First-principles data

According to rev-vdW-DF2, Co_4 on bare wz-ZnO(10-10) (lowest-energy structure found, unreacted with the surface) (remark: the same calculation in r2SCAN+rVV10 missed its lab check; rests on an intact structure that is metastable against reacting with the surface; the flat form isn't level) has a −E_form per atom of the adsorbed cluster, relative to isolated adatoms (positive = stable) of 0.79 eV, an E_detach (one atom to an isolated adatom) of 0.93 eV, an E_form per atom (vs. bulk metal) of 1.80 eV, a mean adsorption energy per atom relative to free atoms (positive = exothermic) of 3.37 eV and a fragmentation energy into adsorbed clusters of 2 and 2 atoms of 1.05 eV.
At the HSE06+D3(BJ)//r²SCAN+rVV10 level, a 4-atom Pd cluster on monolayer 1T-PtSe2 (lowest form found, unreacted with the surface) (remark: the same calculation in r2SCAN+rVV10 missed its lab check) shows a −E_form per atom of the adsorbed cluster, relative to isolated adatoms (positive = stable) of 0.25 eV and a mean adsorption energy per atom relative to free atoms (positive = exothermic) of 2.57 eV.
At the r²SCAN+rVV10 level, the GaAs(110)-supported Sb_6 cluster (bare support) (lowest-energy structure found, unreacted with the surface) (remark: this method missed its lab check) shows a −E_form per atom of the adsorbed cluster, relative to isolated adatoms (positive = stable) of 0.96 eV, an E_detach (one atom to an isolated adatom) of 1.54 eV, a mean adsorption energy per atom relative to free atoms (positive = exothermic) of 2.87 eV, a fragmentation energy into adsorbed clusters of 4 and 2 atoms of 1.29 eV and a fragmentation energy into adsorbed clusters of 3 and 3 atoms of 2.01 eV.
According to PBEsol, Sb5/Pt(111) (lowest-energy structure found, unreacted with the surface) (remark: the same calculation in r2SCAN+rVV10 missed its lab check; a larger cell may hold a lower, longer shape) has a −E_form per atom of the adsorbed cluster, relative to isolated adatoms (positive = stable) of -0.43 eV, an E_detach (one atom to an isolated adatom) of -0.63 eV, a mean adsorption energy per atom relative to free atoms (positive = exothermic) of 4.71 eV and a fragmentation energy into adsorbed clusters of 3 and 2 atoms of -0.83 eV.
At the PBEsol level, Mg2/Ta(110) (lowest-energy structure found, unreacted with the surface) (remark: the same calculation in r2SCAN+rVV10 missed its lab check) shows a −E_form per atom of the adsorbed cluster, relative to isolated adatoms (positive = stable) of -0.01 eV, an E_detach (one atom to an isolated adatom) of -0.03 eV, an E_form per atom (vs. bulk metal) of -0.42 eV and a mean adsorption energy per atom relative to free atoms (positive = exothermic) of 2.14 eV.
According to r²SCAN+rVV10, a 2-atom zinc cluster on oxygen-covered Ru(0001) (1/4 monolayer, hcp hollows, 2×2) (lowest-energy structure found, unreacted with the surface) (remark: this method missed its lab check; the slab's magnetism may be an artefact) has a −E_form per atom of the adsorbed cluster, relative to isolated adatoms (positive = stable) of 0.17 eV, an E_detach (one atom to an isolated adatom) of 0.35 eV, an E_form per atom (vs. bulk metal) of 0.03 eV and a mean adsorption energy per atom relative to free atoms (positive = exothermic) of 1.66 eV.
According to PBEsol, the RuAl(110)-supported Au_5 cluster (bare support) (lowest-energy structure found, unreacted with the surface) (remark: the same calculation in r2SCAN+rVV10 missed its lab check) has a −E_form per atom of the adsorbed cluster, relative to isolated adatoms (positive = stable) of 0.25 eV, an E_form per atom (vs. bulk metal) of -0.13 eV, a mean adsorption energy per atom relative to free atoms (positive = exothermic) of 3.86 eV and a fragmentation energy into adsorbed clusters of 3 and 2 atoms of 0.54 eV.
According to HSE06+D3(BJ)//r²SCAN+rVV10, a 6-atom Co cluster on monolayer MoTe2 (lowest form found, unreacted with the surface) (remark: the same calculation in r2SCAN+rVV10 missed its lab check; an atom lies within the surface; includes the cost of raising sunken adatoms to the surface; a larger cell may hold a lower, longer shape; rests on an intact structure that is metastable against reacting with the surface; the flat form isn't level) has a −E_form per atom of the adsorbed cluster, relative to isolated adatoms (positive = stable) of -0.42 eV.
According to HSE06+D3(BJ)//r²SCAN+rVV10, a 4-atom rhodium nucleus on the clean α-MoO3(010) surface (lowest-energy structure found, unreacted with the surface) (remark: the same calculation in r2SCAN+rVV10 missed its lab check; an atom lies within the surface) has a −E_form per atom of the adsorbed cluster, relative to isolated adatoms (positive = stable) of 0.30 eV and a mean adsorption energy per atom relative to free atoms (positive = exothermic) of 3.21 eV.
At the r²SCAN+rVV10 level, a 2-atom magnesium nucleus on clean WC(0001) (W-terminated) (lowest-energy structure found, unreacted with the surface) (remark: this method missed its lab check) shows a −E_form per atom of the adsorbed cluster, relative to isolated adatoms (positive = stable) of 0.08 eV, an E_detach (one atom to an isolated adatom) of 0.17 eV, an E_form per atom (vs. bulk metal) of -0.25 eV and a mean adsorption energy per atom relative to free atoms (positive = exothermic) of 2.07 eV.
At the rev-vdW-DF2 level, supported Sb_5 cluster on bare β-phase Si3N4(0001) (lowest-energy structure found, unreacted with the surface) (remark: the same calculation in r2SCAN+rVV10 missed its lab check; the surface is metastable, as it has a lower form) shows a −E_form per atom of the adsorbed cluster, relative to isolated adatoms (positive = stable) of 0.64 eV, an E_detach (one atom to an isolated adatom) of -0.44 eV and a mean adsorption energy per atom relative to free atoms (positive = exothermic) of 3.78 eV.
At the RPBE level, Mg4/Cu(100) (lowest-energy structure found, unreacted with the surface) (remark: the same calculation in r2SCAN+rVV10 missed its lab check) shows a −E_form per atom of the adsorbed cluster, relative to isolated adatoms (positive = stable) of 0.11 eV, an E_form per atom (vs. bulk metal) of -0.12 eV, a mean adsorption energy per atom relative to free atoms (positive = exothermic) of 1.45 eV and a fragmentation energy into adsorbed clusters of 2 and 2 atoms of 0.15 eV.